Q: What does HSE12s+SOC give for rhombohedral Nb5W2 in R-3m?
A: The calculated band gap E_g is 0.0 eV.

Q: What does PBEsol0 give for cubic Sr2AgBi in Fm-3m?
A: The calculated band gap E_g is 0.4 eV.

Task: estimate the LC-ωPBE result for tetragonal SrCaW2O8 in I-4.
Answer: calculated band gap E_g 11.6 eV

Q: What does N12-SX give for monoclinic In5GaSe6 in Cm (+2% biaxial strain in the (001) plane, other dimensions held)?
A: The calculated band gap E_g is 1.0 eV.

Q: What does HSEsol give for monoclinic CdSbO2F in P21/m (+2% uniaxial strain along [010], other dimensions held)?
A: The calculated band gap E_g is 3.0 eV.

Task: estimate the HSE06 result for Al2SbP in I-42d (at 2 GPa).
Answer: calculated band gap E_g 1.4 eV

Q: What does LDA give for cubic Al3S4 in P-43m?
A: The calculated band gap E_g is 0.0 eV.

Q: What does PBEsol give for tetragonal Hf2Fe2In in P4/mbm?
A: The calculated band gap E_g is 0.0 eV.

Task: estimate the HSE06 result for Sr3Sb2P in P-62m (+2.4% shear strain between [1-100] and [11-20]).
Answer: calculated band gap E_g 0.4 eV

Q: What does r2SCAN give for orthorhombic AuTaS3 in Cmcm (at 4 GPa)?
A: The calculated band gap E_g is 0.0 eV.

Task: estimate the PBEsol+D3(BJ) result for sinoite (disilicon dinitride oxide) (+1.2% shear strain between [100] and [010]).
Answer: calculated band gap E_g 5.0 eV

Q: What does rMS-RPBEl give for monoclinic MgRh6Pt in C2/m (at 5 GPa)?
A: The calculated band gap E_g is 0.0 eV.

Q: What does TM give for TiTaNbCo in F-43m?
A: The calculated band gap E_g is 0.0 eV.

Task: estimate the HSE06 result for cubic K4Ta3NbO12 in Im-3m (+1% biaxial strain in the (111) plane).
Answer: calculated band gap E_g 3.2 eV

Q: What does r2SCAN give for TaNbN in P4/nmm?
A: The calculated band gap E_g is 0.0 eV.

Q: What does DSH give for tetragonal CaHF (calcium hydride fluoride) in P4/nmm?
A: The calculated band gap E_g is 5.4 eV.